DFT results

formula & space group & system & method & remark & result & expt. \\
\hline
AgAs2AuCa2(11-20) & P-6m2 & 6.6 Å slab & HSE12s & doubtful: this k-mesh is coarse for a metal & ionization potential 4.65 eV & - \\
O4SbTa & Pnna & molybdenum atom occupying a tantalum lattice site (MoTa), 1/8 substitution & DFT-PBEsol & - & calculated widest gap near the Fermi level 1.847 eV; calculated gap between filled and empty levels 0.281 eV & undoped O4SbTa (phase not stated): band gap = 3.7 eV (powder) \\
CuGa4Y5(110) & P4/mmm & 7.4 Å slab & DFT-PBEsol & - & work function 3.60 eV & - \\
Ni2Cu2Al3 & R3m & (11-20) surface, 4.0 Å film & DFT-PBEsol & - & work function 4.44 eV & - \\
La3Ni8Au & Cm & neutral La vacancy (next to 3 Au, 1 La and 12 Ni), 36-atom cell & optB88-vdW & doubtful: a label or description may not fit the structure that was computed & density of states within about 0.4 eV of the Fermi level 0.903 states/eV per atom & - \\
PtS & P42/mmc & V substituting for Pt, 1 in 16 & DFT-r2SCAN & - & substitution energy -0.40 eV & - \\
Ag3Al6Zn & P-3m1 & - & DFT-HSE06 & - & density of states within about 0.4 eV of the Fermi level 0.270 states/eV per atom & - \\
CsHO7S2 & P-1 & phosphorus atom occupying an oxygen lattice site (PO) (site 7 of 7), 1/28 substitution & vdW-DF2 & - & net spin moment of the cell 1.008 μB; largest spin moment on one atom 0.401 μB & - \\
AlC3Nb4 MAX phase & - & lithium atom occupying a niobium lattice site (LiNb) (3-fold site), x_Li = 12.5% & BLYP & - & density of states within about 0.4 eV of the Fermi level 0.319 states/eV per atom & - \\
Mg2S3Se2TeZn4 & Cm & - & MACE-MPA-0 (machine-learned potential) & - & volume 23.9 Å³/atom & - \\
Zn2Sn2P3Sb & C2 & Se substituting for Sb, 1 in 4 & SOGGA11 & doubtful: it includes the strain energy of another functional's geometry & substitution energy -0.25 eV & - \\
AgAl5Ti4(110) & P4/mmm & 6.0 Å slab & vdW-DF3-opt1 & doubtful: it includes the strain energy of another functional's geometry & surface energy 1.78 J/m2 & - \\
PdSiTi & Pnma & zirconium atom occupying a titanium lattice site (ZrTi), 1/8 substitution & DFT-HSE06 & - & calculated gap between filled and empty levels 0.000 eV & - \\
AgCs2F6Sc(110) & Fm-3m & 12.6 Å slab & r²SCAN+rVV10 & - & calculated band gap 3.24 eV & - \\
NbTiV4 & F-43m & tungsten atom occupying a niobium lattice site (W_{Nb}), 1/4 substitution & DFT-r2SCAN & - & density of states within about 0.4 eV of the Fermi level 1.567 states/eV per atom & - \\
Fe2PdRh & P4/mmm & neutral palladium-on-iron antisite (PdFe), periodic cell with 32 atoms & r²SCAN+rVV10 & - & density of states within about 0.4 eV of the Fermi level 0.616 states/eV per atom; spin polarisation near the Fermi level 1.87 %; net spin moment of the cell 3.516 μB; largest spin moment on one atom 3.428 μB & - \\
CoPdNi4 & P3m1 & - & SevenNet-0 (machine-learned potential) & without LO-TO splitting & highest zone-center phonon 306 cm-1 & - \\
Ag2MgSSe3Si(010) & Cm & 8.1 Å slab & r²SCAN+SOC & doubtful: it includes the strain energy of another functional's geometry & surface energy 0.46 J/m2 & - \\
Fe2SSe & P4mm & chlorine atom occupying a sulfur lattice site (ClS), 1/8 substitution & PBEsol+DMFT & - & largest lasting moment of a d shell in the paramagnet 0.494 μB; largest instantaneous moment of a d shell 1.913 μB & - \\
Ti2MoNi9 & P4/mmm & Ag substituting for Ni (site 3 of 4), 1 in 36 & r²SCAN+rVV10 & - & substitution energy 1.53 eV & - \\
Y2Sc2In3N7 & R3m & neutral Sc-on-Y antisite (site 1 of 2), 42-atom cell, from the pure elements & MS-PBEl & doubtful: it includes the strain energy of another functional's geometry & formation energy -0.43 eV & - \\
Cd7S3SeTe3 & Cm & bismuth atom occupying a tellurium lattice site (BiTe) (site 1 of 3), 1/9 substitution & r²SCAN+D4 & doubtful: the moment doesn't fit the electron count, so bands are partly filled on this k-mesh & net spin moment of the cell 0.750 μB; largest spin moment on one atom 0.204 μB & - \\
GeSiSn2 & Pm & - & PET-OMAD-S (machine-learned potential) & - & bulk modulus 53 GPa & - \\
Zr4N4TeSe & C2/m & - & DFT-PBEsol & - & formation energy -1.65 eV/atom & - \\